First-principles data

[optB86b-vdW on r²SCAN geometries] IrO2 (P42/mnm), Bi on O's site, rich limits set by the pure elements or spontaneous vacancies, ignoring other compounds (remark: not checked against measurements): solution energy (Ir-rich, Bi from bulk Bi) = 7.25 eV, solution energy (O-rich, Bi from bulk Bi) = 8.66 eV